{"formula": "SiH2CH3 adsorbed on Mo(110)", "xc": "optB88-vdW//rev-vdW-DF2", "remark": "the same calculation in rev-vdW-DF2 missed its lab check", "formation energy w.r.t. CH4(g) + SiH4(g) + H2(g) [eV]": -1.84}
{"formula": "Al(CH3)2* on Al-terminated θ-CuAl2(001) precovered by CH3* at 6.8 nm⁻²", "case": "lateral cell area: 1.46 nm²", "xc": "rev-vdW-DF2", "remark": "this method missed its lab check on clean surfaces; the surface itself rearranges; the layer rearranges into a higher form than its reference, and a lower one may exist", "E_f [reference phases: Al(s), CH4(g), H2(g)] [eV]": 1.39, "adsorption energy relative to that on the clean surface (positive = destabilized) [eV]": 0.62}
{"formula": "SiH3SiH adsorbed on Si-terminated NbSi2(10-12)", "xc": "r2SCAN+rVV10//rev-vdW-DF2", "remark": "the same calculation in rev-vdW-DF2 missed its lab check", "energy of formation from SiH4(g) and H2(g) [eV]": -1.41}
{"formula": "CH3CH2CH2 on a tetragonal MoSi2(110) surface terminated by both Mo and Si atoms", "xc": "r2SCAN+rVV10//rev-vdW-DF2", "remark": "the same calculation in rev-vdW-DF2 missed its lab check", "energy of formation from CH4(g) and H2(g) [eV]": 1.62}
{"formula": "oxygen interstitial (O_i) in amorphous In-Zn oxide with In:Zn = 2:1", "case": "at a site where it rests at charge 0 as a peroxide ion, with O bonded to In at 2.18 Å, In at 2.28 Å, In at 2.38 Å, In at 2.59 Å, and O bonded to In at 2.23 Å, In at 2.33 Å, In at 2.49 Å, Fermi level at the conduction band minimum, against ½O2", "xc": "HSE06 (relaxed in HSE06)", "remark": "a learned potential made the glass; not checked against measurements, and a related check on crystals missed; one site in one model; a lower form of another sort isn't counted", "energy required to form the defect in charge state -1 [eV]": 0.77}
{"formula": "an interstitial O2 molecule in amorphous In-Ga oxide (In:Ga = 1:2)", "case": "at a site beside a void where it rests at charge 0 as a triplet O2 molecule, with O bonded to In at 2.48 Å, and O bonded to no metal, Fermi level at the conduction band minimum, against O2 gas", "xc": "HISS", "remark": "a learned potential made the glass; not checked against measurements, and a related check on crystals missed; without dispersion; one site in one model", "energy required to form the defect in charge state 0 [eV]": 1.71, "energy required to form the defect in charge state -1 [eV]": 0.50, "energy required to form the defect in charge state -2 [eV]": -0.63}
{"formula": "interstitial H near the interface of Si3N4 on the polar faces of Al0.25Ga0.75N", "case": "5.0 Å into the amorphous Si3N4 from interface 1, the metal face, (0001), of Al0.25Ga0.75N against Si3N4, bonded to 1 N at charge +1, bonded to 1 Si at charge -1, Fermi level at the VBM of Al0.25Ga0.75N, against H2 molecules", "xc": "HISS", "remark": "one site in one model; not checked against measurements", "formation energy of the 0 charge state [eV]": 2.14, "formation energy of the -1 charge state [eV]": 4.06}
{"formula": "a-Ga2O3:F_i", "case": "site where it relaxes to a fluoride ion in charge state -1, F coordinated to two Ga atoms at 1.86 and 2.23 Å, EF at the CBM, relative to ½F2", "xc": "DFT (r2SCAN)", "remark": "a learned potential made the glass; not checked against measurements; one site in one model", "energy required to form the defect in charge state -1 [eV]": -3.43}
{"formula": "F on O's site in amorphous In-Zn oxide (In:Zn = 1:5)", "case": "at an O site originally bonded to Zn at 1.96 Å, Zn at 1.99 Å, Zn at 2.01 Å, Zn at 2.09 Å, Fermi level at the conduction band minimum, against ½F2 and ½O2", "xc": "DFT (r2SCAN)", "remark": "a learned potential made the glass; not checked against measurements; one site in one model; in a larger cell the conduction band may take its electrons; includes a lasting rearrangement of the glass", "energy required to form the defect in charge state -1 [eV]": 1.04}
{"formula": "CH2N on the Si-terminated (10-12) surface of TaSi2", "xc": "RPBE//rev-vdW-DF2", "remark": "the same calculation in rev-vdW-DF2 missed its lab check; the surface itself rearranges", "formation energy w.r.t. CH4(g) + NH3(g) + H2(g) [eV]": 1.41}
{"formula": "a-InGaZnO4:O_i", "case": "at a site where it rests at charge 0 as a peroxide ion, with O bonded to Ga at 1.86 Å, Ga at 2.25 Å, and O bonded to Zn at 1.92 Å, Fermi level at the conduction band minimum, against ½O2", "xc": "hybrid DFT (HSE06)", "remark": "a learned potential made the glass; not checked against measurements, and a related check on crystals missed; a single hole may be bound too weakly; one site in one model; includes a lasting rearrangement of the glass", "energy required to form the defect in charge state -1 [eV]": -0.17}
{"formula": "SiCH2CHCH2 adsorbed on Si-terminated MnP-type RhSi(011) (axes b < a < c)", "xc": "rev-vdW-DF2", "remark": "this method missed its lab check", "formation energy w.r.t. CH4(g) + SiH4(g) + H2(g) [eV]": 1.59}
{"formula": "AlH(EtCp) adsorbed on Al/Co-terminated CoAl(110)", "xc": "RPBE//rev-vdW-DF2", "remark": "the same calculation in rev-vdW-DF2 missed its lab check; some starts fell apart, so it may be short-lived", "E_f [reference phases: Al(s), CH4(g), H2(g)] [eV]": 7.37}
{"formula": "CH2C(CH)O adsorbed on Cu(111)", "xc": "RPBE//rev-vdW-DF2", "remark": "the same calculation in rev-vdW-DF2 missed its lab check", "formation energy w.r.t. CH4(g) + H2O(g) + H2(g) [eV]": 6.36}
{"formula": "N on O's site in amorphous In-Ga oxide (In:Ga = 3:1)", "case": "at an O site originally bonded to In at 2.14 Å, In at 2.19 Å, In at 2.28 Å, Fermi level at the conduction band minimum, against ½N2 and ½O2", "xc": "HISS", "remark": "a learned potential made the glass; not checked against measurements, and a related check on crystals missed; a single hole may be bound too weakly; one site in one model", "energy required to form the defect in charge state 0 [eV]": 4.82}
{"formula": "Si(CH3)(OH) adsorbed on the Ru(0001) surface", "xc": "rev-vdW-DF2", "remark": "this method missed its lab check", "ΔEf [CH4(g)/SiH4(g)/H2O(g)/H2(g) reference] [eV]": -2.28}